Task: estimate the r2SCAN result for an Al substitutional on C in 4H-CSi (space group No. 186) (at the 2b Wyckoff position with 4 Si nearest neighbours, average distance 1.88 Å) (remark: this charge state isn't settled).
Answer: d_min(Al–C), q = +5 1.98 Å, off-centre displacement of the Al atom at charge +5 1.59 Å, d_min(Al–C), q = +4 2.01 Å, off-centre displacement of the Al atom at charge +4 1.53 Å, d_min(Al–C), q = +3 2.06 Å and off-centre displacement of the Al atom at charge +3 1.44 Å